MgSc2ZrO in P4/mmm, No. 123, neutral Sc vacancy (VSc), 40-atom supercell, elemental reference states
functional: r2SCAN+SOC
defect formation enthalpy ΔHf: 1.8 eV

Sc4CSe3 in Cmmm, No. 65, neutral C vacancy (VC), 32-atom supercell, elemental reference states
functional: DFT-PBEsol
defect formation enthalpy ΔHf: 1.7 eV